- PtIn$_6$Ga$_2$O$_8$ in Fm$\bar{3}$m: DFT (r2SCAN) dE_g/dT at room temperature -0.70 meV/K, zero-point motion correction to the bandgap -323 meV, band gap renormalization at room temperature -469 meV, band gap shift ΔE$_g$ at room temperature relative to 0 K -146 meV, average electronic contribution to the dielectric constant 6.60
- Ba$_2$HoInSe$_5$ in Cmc2$_1$: r2SCAN+rVV10 and r2SCAN stiffness matrix element C$_{44}$ 20.5 GPa, stiffness matrix element C$_{55}$ 34.2 GPa, stiffness matrix element C$_{66}$ 26.0 GPa
- YTiSbO$_6$ in P$\bar{3}$1c: DFT (r2SCAN) strongest IR peak position 294 cm^-1, intensity of the strongest IR band 2765 km/mol, combined IR intensity of all vibrational modes 9898 km/mol, maximum polar LO phonon wavenumber 731 cm^-1
- LaGaOS$_2$ in Pbcm: DFT (r2SCAN) first moment of the normalized lanthanum partial phonon density of states 107 cm^-1, first moment of the normalized gallium partial phonon density of states 216 cm^-1, first moment of the normalized oxygen partial phonon density of states 439 cm^-1, first moment of the normalized sulfur partial phonon density of states 237 cm^-1